Q: What does r²SCAN with semicore states give for an O atom (bonded to 1 In and 2 Ga at 1.85 to 2.19 Å) in amorphous InGaZnO4 (defect-free, melt-quenched sample 3) (remark: such values missed their lab check; a learned potential made the glass)?
A: The quadrupole coupling C_Q of ¹⁷O is 4.14 MHz.

Task: estimate the LAK on r²SCAN geometries result for an O atom (bonded to 3 In at 2.12 to 2.17 Å) in amorphous In2O3 (defect-free, quenched sample 3) (remark: such values missed their lab check; a learned potential made the glass).
Answer: quadrupole coupling C_Q of ¹⁷O 3.74 MHz

Task: estimate the HSE06 on r²SCAN geometries result for an O atom (bonded to 1 In, 1 Ga and 1 Zn; 3.90 Å from the defect) at an O vacancy (charge +2; the missing O was bonded to 3 In; nearest metals In at 2.1 Å, In at 2.4 Å, In at 2.5 Å, Ga at 3.1 Å and Zn at 3.5 Å) in amorphous 5:1:3 indium-gallium-zinc oxide (remark: such values missed their lab check; a learned potential made the glass).
Answer: quadrupole coupling C_Q of ¹⁷O 6.02 MHz

Q: What does LAK on r²SCAN geometries give for an O atom (bonded to 3 In and 1 Zn; to 2 In and 2 Zn without the defect; 2.89 Å from the defect) at an O vacancy (charge +2; the missing O was bonded to 1 In and 3 Zn; nearest metals Zn at 1.8 Å, Zn at 2.7 Å, In at 3.1 Å, Zn at 3.5 Å and Ga at 3.6 Å) in amorphous In-Ga-Zn oxide (In:Ga:Zn = 2:1:2) (remark: such values missed their lab check; a learned potential made the glass; includes a lasting rearrangement of the glass)?
A: The quadrupole coupling C_Q of ¹⁷O is -2.43 MHz.

Q: What does LAK on r²SCAN geometries give for an O atom (bonded to 2 In and 2 Ga at 1.90 to 2.39 Å) in amorphous indium gallium oxide with an atomic In:Ga ratio of 1:1 (defect-free, melt-quenched sample 2) (remark: such values missed their lab check; a learned potential made the glass)?
A: The quadrupole coupling C_Q of ¹⁷O is 3.31 MHz.

Task: estimate the r2SCAN result for an O atom (bonded to 1 In, 1 Ga and 2 Zn; 2.87 Å from the defect) at an O vacancy holding two H (charge +2; as one H on metal and a hydroxyl; the missing O was bonded to 1 In, 1 Ga and 1 Zn; nearest metals Ga at 1.8 Å, Zn at 2.1 Å, In at 2.1 Å, Ga at 3.0 Å and Zn at 3.6 Å) in amorphous 2:1:1 indium-gallium-zinc oxide (remark: such values missed their lab check; a learned potential made the glass; includes a lasting rearrangement of the glass).
Answer: quadrupole coupling C_Q of ¹⁷O 2.66 MHz and field-gradient asymmetry η 0.86

Q: What does HSE06 on r²SCAN geometries give for an O atom (bonded to 1 Ga and 2 Zn; 2.69 Å from the defect) at an O vacancy holding one H (charge -1; as H on metal; the missing O was bonded to 2 Ga and 2 Zn; nearest metals Ga at 1.3 Å, Zn at 1.8 Å, Zn at 2.1 Å, Zn at 3.2 Å and Zn at 3.4 Å) in amorphous gallium zinc oxide with an atomic Ga:Zn ratio of 1:1 (remark: such values missed their lab check; a learned potential made the glass; metals trap two of the electrons, and in HSE06 such forms are almost never as stable as charge +1)?
A: The quadrupole coupling C_Q of ¹⁷O is 4.93 MHz.

Task: estimate the r2SCAN result for an O atom (bonded to 1 In and 2 Ga at 1.85 to 2.14 Å) in amorphous 1:2:1 indium-gallium-zinc oxide (defect-free, melt-quenched sample 2) (remark: such values missed their lab check; a learned potential made the glass).
Answer: quadrupole coupling C_Q of ¹⁷O 5.37 MHz and field-gradient asymmetry η 0.23